Simulation summary

ordered Zr0.5Hf0.5O2 (No. 119), constrained to the ZrTiO4 lattice / LDA (VWN) / calculated lowest direct bandgap: 4.295 eV
ordered Ba0.25Sr0.75F2 (No. 221) / PBE0@PBE / calculated lowest direct bandgap: 9.525 eV